Calculated properties

| crystal | symmetry | method | DOS effective mass m<sub>d</sub>* of the conduction band [m_e] | N<sub>c</sub> at 300 K [cm^-3] | energy separation between the two lowest conduction bands [eV] | effective hole mass [m_e] | valence band DOS mass [m_e] | effective density of states in the valence band at 300 K [cm^-3] |
|---|---|---|---|---|---|---|---|---|
| ZrLi<sub>2</sub>Se<sub>2</sub>S | #71 | r²SCAN | 1.4 | 4.1e+19 | 0.63 | 0.37 | 0.50 | 8.9e+18 |